| compound | symmetry | case | method | result |
|---|---|---|---|---|
| MoAl$_{5}$ | R-3c | aluminum atoms randomly occupying molybdenum lattice sites, 6.2 defects per 100 lattice sites, i.e. 38% of the Mo sublattice | PBEsol | mass density 3.65 g/cm³; volume change relative to the perfect crystal with the same number of lattice sites (uncertainty at least 0.5 percentage points) 2.6 % |
| wurtzite-structure AlN with 50% of its cation sites occupied by Sc | - | zero pressure, one Al$_{24}$Sc$_{24}$N$_{48}$ SQS | r2SCAN+rVV10 | ρ 3.474 g/cm³; effective polar optical phonon frequency in the plane normal to c 593 cm⁻¹; effective polar phonon frequency along c 400 cm⁻¹ |
| wurtzite AlN | - | (0001) film at -2% biaxial strain | r2SCAN+rVV10 | ρ 3.381 g/cm³; effective polar optical phonon frequency in the plane normal to c 713 cm⁻¹; effective polar phonon frequency along c 652 cm⁻¹ |
| wurtzite-structure AlN with 33.3% of its cation sites occupied by Dy | - | zero pressure, one Al$_{32}$Dy$_{16}$N$_{48}$ SQS | r2SCAN+rVV10 | ρ 5.702 g/cm³; effective polar optical phonon frequency in the plane normal to c 543 cm⁻¹; effective polar phonon frequency along c 452 cm⁻¹ |
| vacancy-compensated Be-doped Pca2₁ ZrO$_{2}$, Be on 3.12% of cation sites and vacancies on 1.56% of O sites | - | zero pressure, one Zr$_{31}$BeO$_{63}$ SQS | r2SCAN+rVV10 | ρ 5.880 g/cm³; effective IR-active phonon frequency 299 cm⁻¹ |
| monoclinic ZrO$_{2}$, space group P21/c, doped with lanthanum (12.5% of cation sites) and containing 3.12% compensating oxygen vacancies | - | Zr$_{28}$La$_{4}$O$_{62}$ SQS supercell, one configuration, matched to the polar phase's (001) plane at +2% biaxial strain, own lowest-energy orientation | r2SCAN+rVV10 | ρ 5.845 g/cm³; effective IR-active phonon frequency 320 cm⁻¹ |
| Ca-Zr co-doped wurtzite AlN with 25% Ca and 25% Zr on the cation sites | - | zero pressure, one Al$_{24}$Ca$_{12}$Zr$_{12}$N$_{48}$ SQS | r2SCAN+rVV10 | ρ 3.830 g/cm³; effective polar optical phonon frequency in the plane normal to c 506 cm⁻¹; effective polar phonon frequency along c 394 cm⁻¹ |
| vacancy-compensated Ca-doped Pca2₁ ZrO$_{2}$, Ca on 3.12% of cation sites and vacancies on 1.56% of O sites | - | (001) epitaxial film, -2% biaxial strain, alloy modeled by one Zr$_{31}$CaO$_{63}$ SQS | r2SCAN+rVV10 | ρ 6.064 g/cm³; effective IR-active phonon frequency 318 cm⁻¹ |